Computed values

Crystal, Case, Functional, Remark, Quadrupole coupling C_Q of ⁶⁷Zn [MHz]
a-InGaZnO4 at a low density of 4.75 g/cm³, "Zn atom (bonded to 4 O; 3.15 Å from the defect) at interstitial H (charge -1; as H on metal; nearest metals In at 1.8 Å, Ga at 2.8 Å, In at 3.1 Å, In at 3.1 Å and Zn at 3.2 Å)", HSE06 on r2SCAN geometries, such values missed their lab check; a learned potential made the glass; usually not the lowest form at this charge, -18.8